DFT results

A Zn atom (neighbours O at 1.95, 2.01 and 2.04 Å; H at 1.59 Å; nearest metal Zn at 2.71 Å; 1.59 Å from the defect) at interstitial H (charge -1; as H on metal; nearest metals Zn at 1.6 Å, Zn at 2.0 Å, In at 2.7 Å, Ga at 2.8 Å and Zn at 3.1 Å) in non-crystalline InGaZnO4 formed by cooling at 270 kelvin per picosecond was studied in r²SCAN (remark: not checked against measurements; a learned potential made the glass; usually not the lowest form at this charge; includes a lasting rearrangement of the glass; without the cell's charged background, about 0.2 eV higher per unit of positive charge; with the core hole its sign may differ), where its initial-state zinc 1s core-electron binding energy minus its mean value in the film without defects equals 0.26 eV and its initial-state Zn 1s core-level binding energy shift relative to the same atom in the defect-free structure equals 0.37 eV.